orthorhombic NiCo6Ti5 (001) surface (space group No. 71), 11.8 Å thick film / DFT-PBEsol / near-Fermi-level density of states (DOS, window half-width ≈ 0.2 eV) 0.885 states/eV per atom
tetragonal CrV8 (100) surface (space group No. 139), 8.8 Å thick film / hybrid DFT (HSE06) / near-Fermi-level density of states (DOS, window half-width ≈ 0.2 eV) 0.718 states/eV per atom